Computed values

MgP$_{3}$ (magnesium phosphide) (space group R$\bar{3}$m, no. 166), on the lattice of AlP3 by optB88-vdW => average DOS within approximately ±0.2 eV of the Fermi level 0.359 states/eV per atom
ordered ZnS$_{0.75}$Te$_{0.25}$ (space group P$\bar{4}$m2, no. 115) by LDA => computed energy band gap 0.92 eV